Calculated properties

HgCd3S3Se (space group P3m1), on the lattice of HgZn3S3Se by HSE06@PBE => theoretical Eg (direct) 1.696 eV